Simulation summary

formula  space group  system  theory  remark  ¹¹⁵In HFC tensor principal value closest to zero [MHz]  intermediate-magnitude principal value of the ¹¹⁵In hyperfine tensor [MHz]  ¹¹⁵In hyperfine A-tensor eigenvalue with the largest absolute value [MHz]
c-indium(III) oxide  -  Cr on the In site, charge +1, spin 1, on the In site with 6 O at a mean 2.19 Å, about C2 symmetry, nucleus: In with 6 O at 2.13 to 2.26 Å, 3.33 Å from the atom with the most spin, mean of 2 alike  HSE06 hybrid DFT  the isotropic part lacks core polarization  42.9  43.0  48.1
InGaZnO₄ (IGZO)  P2/m  pair made of an In-site vacancy and Sn on the In site, Ga and Zn ordered in rows, charge -1, spin 1/2, on the In site with 6 O at a mean 2.19 Å and the In site with 6 O at a mean 2.19 Å, about C1 symmetry, nucleus: In with 6 O at 2.09 to 2.27 Å, 2.23 Å from the atom with the most spin  HSE06 hybrid DFT  the isotropic part lacks core polarization  -73.0  -74.0  -79.9